| Crystal | Space group | System | Method | n-type Seebeck coefficient S (10¹⁹ cm⁻³, 300 K, CRTA) [μV K⁻¹] | Electron conductivity effective mass at 300 K and a carrier concentration of 10¹⁹ cm⁻³ [m_0] | N_v*K* for 10¹⁹ electrons/cm³ at T = 300 K | Maximum n-type power factor at 300 K (τ = 10 fs) [μW/(cm K²)] | (S²σ)_max for electron doping along the highest-PF axis (CRTA, τ = 10 fs, T = 300 K) [μW/(cm K²)] | Peak σS² along the most favorable axis relative to σS² along the least favorable axis at equal n-type doping (300 K) |
|---|---|---|---|---|---|---|---|---|---|
| ZrSrN2 | R-3m | temperature: 300, bands: hse06, doping: 19 | Boltzmann transport at a constant relaxation time (r2SCAN's bands fitted to HSE06's, with spin-orbit coupling) | -269 | 0.30 | 4.2 | 9.7 | 10.0 | 1.0 |